Simulation summary

fluorinated m-HfO<sub>2</sub>(001) with 7.6 bridging F/nm², surface Hf atom (bonded to 5 O and F, and to 2 F of the adsorbate; 1.4 Å below the adsorbate-free surface's top heavy atom) beside reacted F2 (split into 2 × F (on Hf)), adsorbate coverage of 0.95 per nm² by PBEsol ΔSCF on r2SCAN+rVV10 geometries (remark: its lab check passed, but had no case like this; one of several forms of this termination; the surface is metastable, as it has a lower form; its calibration, in a metal, may not carry over; other products may be lower; less sure for a transition metal in a compound) -> Hf 4f7/2 binding energy (referenced to the vacuum level of the adsorbate-free surface, calibrated to one measured line) 22.33 eV